Simulation summary

Within r²SCAN, Li2TaNbO6 in R3 is found to have a formation energy of -2.92 eV atom⁻¹. A (11-20) slab of wurtzite zinc sulfide (3.8 Å film) was studied in GGA-PBEsol, where its avg. NN distance rNN equals 2.238 Å, its vertical distance between the film's topmost and bottommost nuclei equals 2.174 Å and its minimum atomic pair distance r_min equals 2.238 Å. NaAg2Al3O6 in C2/m was studied in PBE0 (remark: doubtful: it includes the strain energy of another functional's geometry), where its E_mix (ref. NaAlO2 and AgAlO2, both R-3m) equals 26.41 meV atom⁻¹. Within GGA-PBE, C substituting for N (next to 4 Hf and 2 Ti) in HfTiN in Cmmm (1 in 8) is found to have a density of states N(E) averaged over approximately EF ± 0.4 eV of 0.499 states/eV per atom. Within PBE+D3(BJ), ordered In0.5Ga0.5S in R3m is found to have a mean atomic volume of 23.7 A^3/atom. A (11-20) slab of Pb3CdS4 in R-3m (4.1 Å film) was studied in GGA-PBE, where its E_vac − E_VBM equals 4.93 eV. A 2D slab of BiSbTe3 in C2/m (1 layer) was studied in HSE06@PBE, where its E_vac − E_CBM equals 4.14 eV. Within GGA-PBE, a 2D slab of ordered Sb2S1.5Te1.5 is found to have a lattice parameter a of 4.117 Å, a b-axis lattice constant of 7.117 Å and a vertical distance between the top and bottom atoms of 7.200 Å. A (100) slab of Si2CGe in Pmn21 (6.8 Å film) was studied in GGA-PBEsol, where its E_vac − E_CBM equals 4.55 eV. C substituting for N (next to 4 Al) in InAlN2 in P3m1 (6.25% C) was studied in GGA-PBE, where its lattice parameter a equals 3.364 Å, its unit cell dimension c equals 10.94 Å, its mean dopant–neighbour distance over the 4 closest atoms equals 2.025 Å and its volume change per atom equals 1.019 %. Within GGA-PBE, a (11-20) slab of Ge2SiC in R3m (3.5 Å film) (remark: doubtful: it includes the strain energy of another functional's geometry) is found to have a specific surface energy of 0.68 J/m². PtSSe in P3m1 was studied in r²SCAN+rVV10 (remark: doubtful: the average over energy may be far from the value at the Fermi level itself, and can even change the other way), where its density of states N(E) averaged over approximately EF ± 0.4 eV equals 0.150 states/eV per atom.